At the r2SCANh level, Ga3AlSb3As [No. 6] (remark: doubtful: it includes the strain energy of another functional's geometry) shows an E_mix (ref. Ga3AlSb4 and Ga3AlAs4, both Amm2) of 30.18 meV per atom.